Calculated properties

formula & space group & case & method & result \\
\hline
K$_{4}$SiGeAs$_{4}$ & I222 & - & MACE-MPA-0+D3(BJ) (machine-learned potential) & heat of formation -0.4 eV per atom \\
Mo$_{4}$ZnInC$_{2}$ & P$\bar{6}$m2 & - & r²SCAN & mass per unit volume 8.792 g cm⁻³; ⟨d$_{NN}$⟩ 2.299 Å; cell parameter a 3.073 Å; unit-cell parameter c 13.58 Å; mean distance d$_{avg}$ of the 12 nearest atoms from the In site 3.019 Å \\
Ba$_{2}$AgCu & R3m & -2% (11$\bar{2}$0) biaxial strain & HSE & density of states N(E) averaged over approximately E$_{F}$ ± 0.2 eV 0.594 states/eV per atom; mean magnitude of the group velocity on the Fermi surface 4.346 10⁵ m/s; strain energy 2.988 meV/atom; average in-plane normal stress (+ tensile, − compressive) -0.614 GPa \\
HfSi$_{4}$C$_{5}$ & P3m1 & - & GGA-PBEsol & heat of formation -0.1 eV per atom \\